First-principles data

| Formula | System | Theory | Shortest bond length from Zr to the ligand's alcohol O [Å] | Longest bond length from Zr to the ligand's alcohol O [Å] | d(Zr–O_carboxyl) [Å] | r(Zr–N_amine) [Å] | r(Zr-OH) [Å] | min. Zr–water bond length [Å] |
|---|---|---|---|---|---|---|---|---|
| [Zr(C₆H₁₀NO₄)(OH)(H₂O)₂] in water | capped octahedral, singlet, ligand bound by 2 alcohol O, 1 amine N and 1 carboxyl O; ligand, in any protonation state: bicinate | B3LYP-D4/C-PCM with no outer waters | 2.012 | 2.056 | 2.153 | 2.483 | 2.084 | 2.351 |